[r2SCAN on r2SCAN+rVV10 geometries] bare GaN (101̄0) substrate, N atom (in C6H18HfN3; bonded to 2 C and Hf, and to Ga of the surface; one of 2 alike) of the adsorbed product of the step Hf(NMe2)4 → Hf(NMe2)3* + NMe2*, coverage 1.01 per nm² (remark: the product may have lower forms): N Bader charge (ground state) = -1.27 e, Bader charge on core-ionised N, counting the hole's positive charge = -1.21 e, increase in the adsorbate's Bader electron population with the core hole (an overestimate of the charge transfer) = 0.28, spread of initial-state N 1s binding-energy shifts over like sites (maximum minus minimum) = 0.08 eV
[r2SCAN on r2SCAN+rVV10 geometries] bare Co(0001), surface Co atom (bonded to 9 Co, and to In of the adsorbate; level with the adsorbate-free surface's top heavy atom; one of 3 alike) beside reacted InMe3 (split into CH3In (on Co) and 2 × CH3 (on Co)), coverage 1.19 per nm² (remark: other products may be lower): Co Bader charge (ground state) = -0.08 e, Bader charge on core-ionised Co, counting the hole's positive charge = -0.17 e, m_spin at the Co site (ground state) = 1.81 μB, spin moment on the cobalt atom in the core-hole final state = 0.47 μB
[optB88-vdW//rev-vdW-DF2] the reaction cyclo[CH(SiCl3)CHCHCHCH]* → (Cp)* + SiCl3* on Co/Si-terminated CoSi2(110) (remark: the same calculation in rev-vdW-DF2 missed its lab check): forward activation barrier from the adsorbed reactant = 1.59 eV, transition-state energy referenced to the vapour-phase reactant = 0.03 eV
[HSE06 ΔSCF on r2SCAN geometries] a-In–Ga–Zn–O with cation ratio In:Ga:Zn = 2:1:2, O atom (neighbours Ga at 1.84 Å (which has 4 O), Zn at 2.09 Å (4 O), In at 2.23 Å (6 O), In at 2.30 Å (6 O)), defect-free, quenched sample 4 (remark: not checked against measurements; a learned potential made the glass): O 1s chemical shift in binding energy, referenced to the average of all O sites in the defect-free film = 0.11 eV